Computed values

When the C_B–V_B center in hexagonal boron nitride (at the measured lattice, charge -1, spin 1/2, about Cs symmetry, nucleus: B with 3 N at 1.38 to 1.47 Å, 2.86 Å from the atom with the most spin) is calculated with DFT-HSE06 (remark: in a test radical the isotropic part was over 25% off the all-electron value), the ¹¹B isotropic HFCC is -8.80 MHz and the ¹¹B anisotropic hyperfine constant b (A∥ = a + 2b) is 3.24 MHz.